| compound | case | method | remark | result |
|---|---|---|---|---|
| gaseous W(CO)5(PH3) | name: pentacarbonyl(phosphine)tungsten | G0W0@ωB97X-D3(BJ)//ωB97X-D3(BJ) | not checked against measurements | EB of occupied level 13 (numbered from the HOMO, degenerate levels grouped) 21.9 eV; EB of occupied level 14 (numbered from the HOMO, degenerate levels grouped) 34.3 eV |
| gaseous Ga(vinyl)2 | name: divinylgallium | G0W0@ωB97X-D3(BJ)//ωB97X-D3(BJ) | not checked against measurements | EB of occupied level 13 (numbered from the HOMO, degenerate levels grouped) 24.0 eV; EB of occupied level 14 (numbered from the HOMO, degenerate levels grouped) 24.1 eV; EB of occupied level 15 (numbered from the HOMO, degenerate levels grouped) 25.6 eV; EB of occupied level 16 (numbered from the HOMO, degenerate levels grouped) 25.8 eV |
| gaseous AsMe2(NEtMe) | name: (ethylmethylamino)dimethylarsine | G0W0@ωB97X-D3(BJ)//ωB97X-D3(BJ) | - | EB of occupied level 13 (numbered from the HOMO, degenerate levels grouped) 15.8 eV; EB of occupied level 14 (numbered from the HOMO, degenerate levels grouped) 17.7 eV; EB of occupied level 15 (numbered from the HOMO, degenerate levels grouped) 19.7 eV |
| gaseous GeCl2Br | name: bromodichlorogermyl radical | G0W0@ωB97X-D3(BJ)//ωB97X-D3(BJ) | not checked against measurements | EB of occupied level 13 (numbered from the HOMO, degenerate levels grouped) 18.0 eV; EB of occupied level 14 (numbered from the HOMO, degenerate levels grouped) 24.6 eV; EB of occupied level 15 (numbered from the HOMO, degenerate levels grouped) 25.3 eV; EB of occupied level 16 (numbered from the HOMO, degenerate levels grouped) 26.0 eV |
| gaseous C7F8 | name: octafluorotoluene | G0W0@ωB97X-D3(BJ)//ωB97X-D3(BJ) | - | EB of occupied level 13 (numbered from the HOMO, degenerate levels grouped) 19.4 eV |
| gaseous TaCl5(C2H4) | name: pentachloro(ethylene)tantalum | G0W0@ωB97X-D3(BJ)//ωB97X-D3(BJ) | not checked against measurements | EB of occupied level 13 (numbered from the HOMO, degenerate levels grouped) 25.5 eV; EB of occupied level 14 (numbered from the HOMO, degenerate levels grouped) 25.5 eV |
| gaseous Cu(acac)(C2Me2) | name: (acetylacetonato)(2-butyne)copper | G0W0@ωB97X-D3(BJ)//ωB97X-D3(BJ) | not checked against measurements | EB of occupied level 13 (numbered from the HOMO, degenerate levels grouped) 13.4 eV; EB of occupied level 14 (numbered from the HOMO, degenerate levels grouped) 14.0 eV; EB of occupied level 15 (numbered from the HOMO, degenerate levels grouped) 14.1 eV; EB of occupied level 16 (numbered from the HOMO, degenerate levels grouped) 14.8 eV; EB of occupied level 17 (numbered from the HOMO, degenerate levels grouped) 15.1 eV; EB of occupied level 18 (numbered from the HOMO, degenerate levels grouped) 15.1 eV |
| gaseous Ir(EtCp)2 | name: bis(ethylcyclopentadienyl)iridium | G0W0@ωB97X-D3(BJ)//ωB97X-D3(BJ) | not checked against measurements | EB of occupied level 13 (numbered from the HOMO, degenerate levels grouped) 12.0 eV; EB of occupied level 14 (numbered from the HOMO, degenerate levels grouped) 12.3 eV; EB of occupied level 15 (numbered from the HOMO, degenerate levels grouped) 12.6 eV; EB of occupied level 16 (numbered from the HOMO, degenerate levels grouped) 13.0 eV; EB of occupied level 17 (numbered from the HOMO, degenerate levels grouped) 13.4 eV; EB of occupied level 18 (numbered from the HOMO, degenerate levels grouped) 13.6 eV |
| gaseous NiCl2(thf) | name: dichloro(tetrahydrofuran)nickel | G0W0@ωB97X-D3(BJ)//ωB97X-D3(BJ) | not checked against measurements | EB of occupied level 13 (numbered from the HOMO, degenerate levels grouped) 12.2 eV; EB of occupied level 14 (numbered from the HOMO, degenerate levels grouped) 13.1 eV; EB of occupied level 15 (numbered from the HOMO, degenerate levels grouped) 13.2 eV; EB of occupied level 16 (numbered from the HOMO, degenerate levels grouped) 13.3 eV; EB of occupied level 17 (numbered from the HOMO, degenerate levels grouped) 13.3 eV; EB of occupied level 18 (numbered from the HOMO, degenerate levels grouped) 13.5 eV |
| gaseous MoF2Cl | name: chlorodifluoromolybdenum | G0W0@ωB97X-D3(BJ)//ωB97X-D3(BJ) | not checked against measurements | EB of occupied level 13 (numbered from the HOMO, degenerate levels grouped) 25.0 eV; EB of occupied level 14 (numbered from the HOMO, degenerate levels grouped) 36.2 eV |
| gaseous CHFI | name: fluoroiodomethyl radical | G0W0@ωB97X-D3(BJ)//ωB97X-D3(BJ) | not checked against measurements | EB of occupied level 13 (numbered from the HOMO, degenerate levels grouped) 23.4 eV; EB of occupied level 14 (numbered from the HOMO, degenerate levels grouped) 23.9 eV; EB of occupied level 15 (numbered from the HOMO, degenerate levels grouped) 38.7 eV |
| gaseous W(CO)2(NO) | name: dicarbonyl(nitrosyl)tungsten | G0W0@ωB97X-D3(BJ)//ωB97X-D3(BJ) | not checked against measurements | EB of occupied level 13 (numbered from the HOMO, degenerate levels grouped) 21.6 eV; EB of occupied level 14 (numbered from the HOMO, degenerate levels grouped) 33.8 eV; EB of occupied level 15 (numbered from the HOMO, degenerate levels grouped) 34.7 eV |
| gaseous Zr(NMe2)(OH)2 | name: (dimethylamido)dihydroxozirconium | G0W0@ωB97X-D3(BJ)//ωB97X-D3(BJ) | not checked against measurements | EB of occupied level 13 (numbered from the HOMO, degenerate levels grouped) 16.8 eV; EB of occupied level 14 (numbered from the HOMO, degenerate levels grouped) 19.7 eV; EB of occupied level 15 (numbered from the HOMO, degenerate levels grouped) 22.7 eV; EB of occupied level 16 (numbered from the HOMO, degenerate levels grouped) 26.9 eV; EB of occupied level 17 (numbered from the HOMO, degenerate levels grouped) 29.4 eV; EB of occupied level 18 (numbered from the HOMO, degenerate levels grouped) 35.4 eV |
| gaseous RhO3 | name: rhodium trioxide | G0W0@ωB97X-D3(BJ)//ωB97X-D3(BJ) | not checked against measurements; spin-contaminated | EB of occupied level 13 (numbered from the HOMO, degenerate levels grouped) 17.2 eV; EB of occupied level 14 (numbered from the HOMO, degenerate levels grouped) 29.3 eV; EB of occupied level 15 (numbered from the HOMO, degenerate levels grouped) 30.9 eV |
| gaseous ZrCp(NH2)3 | name: triamido(cyclopentadienyl)zirconium | G0W0@ωB97X-D3(BJ)//ωB97X-D3(BJ) | not checked against measurements | EB of occupied level 13 (numbered from the HOMO, degenerate levels grouped) 24.9 eV; EB of occupied level 14 (numbered from the HOMO, degenerate levels grouped) 27.0 eV; EB of occupied level 15 (numbered from the HOMO, degenerate levels grouped) 36.0 eV |
| gaseous Cu(NEtMe) | name: (ethylmethylamido)copper | G0W0@ωB97X-D3(BJ)//ωB97X-D3(BJ) | not checked against measurements | EB of occupied level 13 (numbered from the HOMO, degenerate levels grouped) 18.7 eV; EB of occupied level 14 (numbered from the HOMO, degenerate levels grouped) 20.7 eV; EB of occupied level 15 (numbered from the HOMO, degenerate levels grouped) 23.4 eV; EB of occupied level 16 (numbered from the HOMO, degenerate levels grouped) 26.4 eV |
| gaseous PH(OMe) | name: hydrido(methoxo)phosphorus | G0W0@ωB97X-D3(BJ)//ωB97X-D3(BJ) | not checked against measurements | EB of occupied level 13 (numbered from the HOMO, degenerate levels grouped) 23.3 eV; EB of occupied level 14 (numbered from the HOMO, degenerate levels grouped) 32.0 eV |
| gaseous Mg(thd) | name: (2,2,6,6-tetramethyl-3,5-heptanedionato)magnesium | G0W0@ωB97X-D3(BJ)//ωB97X-D3(BJ) | not checked against measurements | EB of occupied level 13 (numbered from the HOMO, degenerate levels grouped) 14.9 eV; EB of occupied level 14 (numbered from the HOMO, degenerate levels grouped) 15.2 eV; EB of occupied level 15 (numbered from the HOMO, degenerate levels grouped) 15.8 eV; EB of occupied level 16 (numbered from the HOMO, degenerate levels grouped) 16.1 eV; EB of occupied level 17 (numbered from the HOMO, degenerate levels grouped) 16.1 eV; EB of occupied level 18 (numbered from the HOMO, degenerate levels grouped) 16.7 eV |
| gaseous RhF(OH) | name: fluoro(hydroxo)rhodium | G0W0@ωB97X-D3(BJ)//ωB97X-D3(BJ) | not checked against measurements | EB of occupied level 13 (numbered from the HOMO, degenerate levels grouped) 17.5 eV; EB of occupied level 14 (numbered from the HOMO, degenerate levels grouped) 18.1 eV; EB of occupied level 15 (numbered from the HOMO, degenerate levels grouped) 30.4 eV; EB of occupied level 16 (numbered from the HOMO, degenerate levels grouped) 31.2 eV; EB of occupied level 17 (numbered from the HOMO, degenerate levels grouped) 34.9 eV |
| gaseous Hnacnac | name: N,N'-dimethyl-2,4-pentanediimine (enamine) | G0W0@ωB97X-D3(BJ)//ωB97X-D3(BJ) | - | EB of occupied level 13 (numbered from the HOMO, degenerate levels grouped) 15.5 eV; EB of occupied level 14 (numbered from the HOMO, degenerate levels grouped) 15.9 eV; EB of occupied level 15 (numbered from the HOMO, degenerate levels grouped) 16.4 eV; EB of occupied level 16 (numbered from the HOMO, degenerate levels grouped) 17.7 eV; EB of occupied level 17 (numbered from the HOMO, degenerate levels grouped) 18.6 eV |
| gaseous Ti(NMe2)2 | name: bis(dimethylamido)titanium | G0W0@ωB97X-D3(BJ)//ωB97X-D3(BJ) | not checked against measurements | EB of occupied level 13 (numbered from the HOMO, degenerate levels grouped) 19.6 eV; EB of occupied level 14 (numbered from the HOMO, degenerate levels grouped) 22.7 eV; EB of occupied level 15 (numbered from the HOMO, degenerate levels grouped) 26.8 eV |
| gaseous SbOCl2 | name: dichlorooxoantimony | G0W0@ωB97X-D3(BJ)//ωB97X-D3(BJ) | not checked against measurements | EB of occupied level 13 (numbered from the HOMO, degenerate levels grouped) 14.4 eV; EB of occupied level 14 (numbered from the HOMO, degenerate levels grouped) 15.1 eV; EB of occupied level 15 (numbered from the HOMO, degenerate levels grouped) 18.4 eV; EB of occupied level 16 (numbered from the HOMO, degenerate levels grouped) 25.1 eV; EB of occupied level 17 (numbered from the HOMO, degenerate levels grouped) 25.7 eV; EB of occupied level 18 (numbered from the HOMO, degenerate levels grouped) 25.8 eV |
| gaseous SiMe3(OiPr) | name: isopropoxytrimethylsilane | G0W0@ωB97X-D3(BJ)//ωB97X-D3(BJ) | - | EB of occupied level 13 (numbered from the HOMO, degenerate levels grouped) 19.4 eV |
| gaseous SiCl3(Me-amd) | name: trichloro(N,N'-dimethylacetamidinato)silane | G0W0@ωB97X-D3(BJ)//ωB97X-D3(BJ) | - | EB of occupied level 13 (numbered from the HOMO, degenerate levels grouped) 15.3 eV; EB of occupied level 14 (numbered from the HOMO, degenerate levels grouped) 15.5 eV; EB of occupied level 15 (numbered from the HOMO, degenerate levels grouped) 16.2 eV; EB of occupied level 16 (numbered from the HOMO, degenerate levels grouped) 16.7 eV; EB of occupied level 17 (numbered from the HOMO, degenerate levels grouped) 17.5 eV; EB of occupied level 18 (numbered from the HOMO, degenerate levels grouped) 17.7 eV |
| gaseous Zr(SiH3)(NMe2)3 | name: tris(dimethylamido)(silyl)zirconium | G0W0@ωB97X-D3(BJ)//ωB97X-D3(BJ) | not checked against measurements | EB of occupied level 13 (numbered from the HOMO, degenerate levels grouped) 19.9 eV; EB of occupied level 14 (numbered from the HOMO, degenerate levels grouped) 23.0 eV; EB of occupied level 15 (numbered from the HOMO, degenerate levels grouped) 27.1 eV; EB of occupied level 16 (numbered from the HOMO, degenerate levels grouped) 35.8 eV |
| gaseous GeH3(OtBu) | name: (tert-butoxy)germane | G0W0@ωB97X-D3(BJ)//ωB97X-D3(BJ) | not checked against measurements | EB of occupied level 13 (numbered from the HOMO, degenerate levels grouped) 22.5 eV; EB of occupied level 14 (numbered from the HOMO, degenerate levels grouped) 24.9 eV; EB of occupied level 15 (numbered from the HOMO, degenerate levels grouped) 30.3 eV |
| gaseous OiPr | name: isopropoxyl radical | G0W0@ωB97X-D3(BJ)//ωB97X-D3(BJ) | not checked against measurements | EB of occupied level 13 (numbered from the HOMO, degenerate levels grouped) 19.4 eV; EB of occupied level 14 (numbered from the HOMO, degenerate levels grouped) 19.7 eV; EB of occupied level 15 (numbered from the HOMO, degenerate levels grouped) 23.0 eV; EB of occupied level 16 (numbered from the HOMO, degenerate levels grouped) 24.7 eV; EB of occupied level 17 (numbered from the HOMO, degenerate levels grouped) 30.4 eV; EB of occupied level 18 (numbered from the HOMO, degenerate levels grouped) 31.9 eV |
| gaseous AuI2 | name: gold diiodide | G0W0@ωB97X-D3(BJ)//ωB97X-D3(BJ) | not checked against measurements | EB of occupied level 13 (numbered from the HOMO, degenerate levels grouped) 14.0 eV; EB of occupied level 14 (numbered from the HOMO, degenerate levels grouped) 20.9 eV; EB of occupied level 15 (numbered from the HOMO, degenerate levels grouped) 21.5 eV |
| gaseous BCl2(iPr-amd) | name: dichloro(N,N'-diisopropylacetamidinato)borane | G0W0@ωB97X-D3(BJ)//ωB97X-D3(BJ) | - | EB of occupied level 13 (numbered from the HOMO, degenerate levels grouped) 14.8 eV; EB of occupied level 14 (numbered from the HOMO, degenerate levels grouped) 15.4 eV; EB of occupied level 15 (numbered from the HOMO, degenerate levels grouped) 15.7 eV; EB of occupied level 16 (numbered from the HOMO, degenerate levels grouped) 16.2 eV; EB of occupied level 17 (numbered from the HOMO, degenerate levels grouped) 17.3 eV; EB of occupied level 18 (numbered from the HOMO, degenerate levels grouped) 18.8 eV |
| gaseous HfCl4(NCMe) | name: (acetonitrile)tetrachlorohafnium | G0W0@ωB97X-D3(BJ)//ωB97X-D3(BJ) | not checked against measurements | EB of occupied level 13 (numbered from the HOMO, degenerate levels grouped) 24.3 eV; EB of occupied level 14 (numbered from the HOMO, degenerate levels grouped) 26.4 eV; EB of occupied level 15 (numbered from the HOMO, degenerate levels grouped) 30.5 eV |
| gaseous SiF3(acac) | name: (acetylacetonato)trifluorosilane | G0W0@ωB97X-D3(BJ)//ωB97X-D3(BJ) | - | EB of occupied level 13 (numbered from the HOMO, degenerate levels grouped) 16.1 eV; EB of occupied level 14 (numbered from the HOMO, degenerate levels grouped) 16.1 eV; EB of occupied level 15 (numbered from the HOMO, degenerate levels grouped) 16.8 eV; EB of occupied level 16 (numbered from the HOMO, degenerate levels grouped) 16.9 eV; EB of occupied level 17 (numbered from the HOMO, degenerate levels grouped) 17.7 eV; EB of occupied level 18 (numbered from the HOMO, degenerate levels grouped) 18.1 eV |
| gaseous CoCl2(C2H4) | name: dichloro(ethylene)cobalt | G0W0@ωB97X-D3(BJ)//ωB97X-D3(BJ) | not checked against measurements | EB of occupied level 13 (numbered from the HOMO, degenerate levels grouped) 13.0 eV; EB of occupied level 14 (numbered from the HOMO, degenerate levels grouped) 13.4 eV; EB of occupied level 15 (numbered from the HOMO, degenerate levels grouped) 13.5 eV; EB of occupied level 16 (numbered from the HOMO, degenerate levels grouped) 14.0 eV; EB of occupied level 17 (numbered from the HOMO, degenerate levels grouped) 14.4 eV; EB of occupied level 18 (numbered from the HOMO, degenerate levels grouped) 14.6 eV |